DFT (r2SCAN) predicts that the (101̄2) surface of hexagonal V₃W₂B₄C₃ (P6̄m2, No. 187) has a specific surface energy of 2.80 J m-2.